the aqueous cleavage of the Ga-O bond of Ga(OH)2(H2O)-OGa(OH)2(H2O) (a cluster model of Ga2O3) by HF2⁻ with NH4⁺, 3 further explicit waters, etchant at 1 mol/L, its parts already together, a path on which the metal first binds the new group; ωB97M-V/C-PCM//B3LYP-D4 (remark: this method missed its lab check; includes the metal's uptake of water; the metal may hold too few waters; forms with a further bridge, which can be much lower, were left out); ΔG of the product complex vs. separated reactants (25 °C): -33.0 kJ mol⁻¹
Si–H bond cleavage in SiH$_3$-H by OH⁻ in aqueous solution, explicit solvation by 3 further H2O, 1 mol dm⁻³ etchant, by an associative mechanism; r2SCAN-D4/SMD//B3LYP-D4 (remark: this method missed its lab check); ΔG of the product complex vs. separated reactants (25 °C): -71.8 kJ mol⁻¹
HBr-induced splitting of In(OH)$_2$(H$_2$O)-AsH$_2$ (InAs model cluster) at its In–As bond under aqueous conditions, 3 additional explicit water molecules, 1 M preassociated etchant, incoming ligand binds to the metal first; r2SCAN-D4/SMD//B3LYP-D4 (remark: this method missed its lab check; includes the metal's uptake of water; the metal may hold too few waters); ΔG of the product complex vs. separated reactants (25 °C): -13.3 kJ mol⁻¹
Ga–O bond cleavage by F⁻ in the gallium silicate cluster model Ga(OH)$_2$(H$_2$O)-OSi(OH)$_3$ in aqueous solution, 3 extra explicit H2O, [etchant] = 1 M, incoming ligand coordinates to the metal first; ωB97M-V/C-PCM//B3LYP-D4 (remark: this method missed its lab check; includes the metal's uptake of water; the metal may hold too few waters; forms with a further bridge, which can be much lower, were left out); ΔG of the product complex vs. separated reactants (25 °C): -33.8 kJ mol⁻¹
Ge–Si bond-breaking step for Ge(OSiH$_3$)$_3$-SiH$_3$ + HF$_2$⁻ in aqueous solution (cluster model of the SiGe underlying the native oxide), explicit solvation by 3 further H2O, 1 mol dm⁻³ etchant, by an associative mechanism; ωB97M-V/SMD//B3LYP-D4 (remark: this method missed its lab check); ΔG of the product complex vs. separated reactants (25 °C): -32.3 kJ mol⁻¹
breaking of the germanium–germanium bond in Ge(GeH$_3$)(OH)$_2$-GeH$_3$ (a molecular model of germanium) by the OH⁻ anion with the N(CH$_3$)$_4$⁺ cation in water, associative reaction path, 1 M etchant as a preformed complex, 3 added explicit waters; r2SCAN-D4/SMD//B3LYP-D4 (remark: this method missed its lab check); ΔG of the product complex vs. separated reactants (25 °C): -8.6 kJ mol⁻¹
OH⁻ attack on the H-rich nitride or polysilazane model cluster SiH(NH$_2$)$_2$-NHSiH$_3$ in water with rupture of the Si–N bond, explicit solvation by 3 further H2O, 1 mol dm⁻³ etchant, by an associative mechanism; PBE0-D3(BJ)/SMD//B3LYP-D4 (remark: this method missed its lab check); ΔG of the product complex vs. separated reactants (25 °C): -26.7 kJ mol⁻¹
aqueous cleavage of the Si-O bond of Si(OSi(OH)3)(OH)2-OSi(OH)3 (a cluster model of SiO2) by HF, explicit solvation by 3 further H2O, 1 mol dm⁻³ etchant, by an associative mechanism; r2SCAN-D4/SMD//B3LYP-D4 (remark: this method missed its lab check); ΔG of the product complex vs. separated reactants (25 °C): -7.6 kJ mol⁻¹